Compound, Case, Method, Remark, "Ea(molecular desorption, 400 °C) in the Arrhenius rate law [eV]", log10 of the rate coefficient for molecular desorption in s⁻¹ at 250 °C, log10 of the rate coefficient for molecular desorption in s⁻¹ at 400 °C
amorphous SiO2 with 4.1 OH per nm², "MoO2Cl2 adsorbed on a full inhibitor layer of aniline (bound by aniline + OH* → C6H6N* + H2O; 3.4 per nm²), less one molecule per cell,, 1.45 nm² cell", transition-state theory on HSE06-D3(BJ)//r2SCAN+rVV10, not checked against measurements; one patch of a glass that a learned potential made; the slab has a lower form; with estimated vibrations, 0.65, 11.0, 12.4